SrCaNi2Sn2Ge4 [Aem2], SL with (m, n) = (2, 2) by r²SCAN -> average distance d_avg from Ca to the 17 nearest atoms 3.401 Å